Simulation summary

According to transition-state theory on r2SCAN+rVV10, ZrCl4 adsorbed on a full inhibitor layer of aniline (bound by aniline → C6H6N* + ½ H2; 2.0 per nm²), less one molecule per cell, on clean W(110) (surface cell area 1.48 nm², p = 10 Pa) (remark: not checked against measurements; with estimated vibrations) has a log10 of the equilibrium fractional coverage by the intact molecule, ignoring reactions (250 °C) of 0.0.

At the transition-state theory on optB88-vdW//r2SCAN+rVV10 level, bis(cyclopentadienyl)dihydridomolybdenum adsorbed on clean Cu(111) (surface cell area 0.88 nm², p = 10 Pa) (remark: not checked against measurements) shows a log10 of the equilibrium fractional coverage by the intact molecule, ignoring reactions (250 °C) of -1.7.

At the transition-state theory on rev-vdW-DF2//r2SCAN+rVV10 level, MoCl5 adsorbed on a full inhibitor layer of butanethiol (bound by BuSH → C4H9S* + ½ H2; 5.7 per nm²) on clean Ru(0001) (surface cell area 1.57 nm², p = 10 Pa) (remark: not checked against measurements; each molecule is taken to wait as the bound ion; the adsorbed precursor is ionized, so this holds only at about one per cell; with estimated vibrations) shows a log10 of the equilibrium fractional coverage by the intact molecule, ignoring reactions (400 °C) of -3.9.

At the transition-state theory on rev-vdW-DF2//r2SCAN+rVV10 level, (1-ethyl-1,4-cyclohexadiene)(ethylbenzene)ruthenium adsorbed on a full inhibitor layer of butylphosphonic acid (bound by BuPO3H2 → PC4H10O3* + ½ H2; 5.6 per nm²) on clean TiN(100) (surface cell area 1.78 nm², p = 10 Pa) (remark: not checked against measurements; its electronic state is in doubt; with estimated vibrations) shows a log10 of the equilibrium fractional coverage by the intact molecule, ignoring reactions (250 °C) of -11.7.

According to transition-state theory on rev-vdW-DF2//r2SCAN+rVV10, Mo(CO)6 adsorbed on a full inhibitor layer of methanesulfonic acid (bound by MeSO3H + NH2* → CH3SO3* + NH3; 3.4 per nm²) on amorphous Si3N4 surface with 4.3 NH2 nm⁻² and 4.3 NH nm⁻² (surface cell area 1.16 nm², p = 10 Pa) (remark: not checked against measurements; one patch of a glass that a learned potential made; the slab has a lower form; with estimated vibrations) has a log10 of the equilibrium fractional coverage by the intact molecule, ignoring reactions (250 °C) of -8.3.

At the transition-state theory on ωB97M-V//r2SCAN+rVV10 level, TiI4 adsorbed on amorphous SiO2 surface bearing 4.1 OH groups per nm² (surface cell area 1.45 nm², p = 10 Pa) (remark: not checked against measurements; one patch of a glass that a learned potential made; the slab has a lower form) shows a log10 of the equilibrium fractional coverage by the intact molecule, ignoring reactions (250 °C) of -6.4.

At the transition-state theory on HSE06-D3(BJ)//r2SCAN+rVV10 level, tetrakis(dimethylamido)hafnium adsorbed on a full inhibitor layer of butanethiol (bound by BuSH + OH* → C4H9S* + H2O; 5.7 per nm²) on (0001) surface of wurtzite CoO bearing 5.7 bridging OH groups per square nanometre, representing cobalt native oxide (surface cell area 1.40 nm², p = 10 Pa) (remark: not checked against measurements; with estimated vibrations) shows a log10 of the equilibrium fractional coverage by the intact molecule, ignoring reactions (250 °C) of -11.0.

At the transition-state theory on HSE06-D3(BJ)//r2SCAN+rVV10 level, tetrakis(dimethylamido)molybdenum adsorbed on a full inhibitor layer of (dimethylamino)trimethylsilane (bound by SiMe3(NMe2) + H* → SiC3H9* + C2H7N; 2.7 per nm²), less one molecule per cell, on amorphous Al2O3 with 7.2 OH per nm² (1.11 nm² cell, gas at 10 Pa) (remark: not checked against measurements; one patch of a glass that a learned potential made; the slab has a lower form; with estimated vibrations) shows a log10 of the equilibrium fractional coverage by the intact molecule, ignoring reactions (250 °C) of -5.9.

According to transition-state theory on optB88-vdW//r2SCAN+rVV10, tetrakis(tert-butoxo)hafnium adsorbed on a full inhibitor layer of acetylacetone (enol) (bound by Hacac + OH* → C5H7O2* + H2O; 3.3 per nm²) on amorphous HfO2 surface bearing 6.7 OH groups per nm² (surface cell area 1.19 nm², p = 10 Pa) (remark: not checked against measurements; crowded by its periodic images; one patch of a glass that a learned potential made; with estimated vibrations) has a log10 of the equilibrium fractional coverage by the intact molecule, ignoring reactions (250 °C) of -3.8.

According to transition-state theory on rev-vdW-DF2//r2SCAN+rVV10, MoO2Cl2 adsorbed on a full inhibitor layer of benzaldehyde (bound by benzaldehyde → C7H5O* + ½ H2; 2.0 per nm²), less one molecule per cell, on clean Mo(110) (surface cell area 1.54 nm², p = 10 Pa) (remark: not checked against measurements; with estimated vibrations) has a log10 of the equilibrium fractional coverage by the intact molecule, ignoring reactions (400 °C) of 0.0.

At the transition-state theory on optB88-vdW//r2SCAN+rVV10 level, tetrakis(ethylmethylamido)hafnium adsorbed on Si(100)-(2×1):H with one H per dimer atom (surface cell area 1.18 nm², p = 10 Pa) (remark: not checked against measurements) shows a log10 of the equilibrium fractional coverage by the intact molecule, ignoring reactions (250 °C) of -6.2.

At the transition-state theory on optB88-vdW//r2SCAN+rVV10 level, tetrakis(dimethylamido)hafnium adsorbed on a full inhibitor layer of aniline (bound by aniline + OH* → C6H6N* + H2O; 2.3 per nm²) on hydroxylated monoclinic ZrO2(-111) facet bearing 4.5 bridging OH groups per square nanometer (surface cell area 1.33 nm², p = 10 Pa) (remark: not checked against measurements; it binds more strongly between the inhibitors; rates may be too high at low temperature; with estimated vibrations) shows a log10 of the equilibrium fractional coverage by the intact molecule, ignoring reactions (250 °C) of -4.2.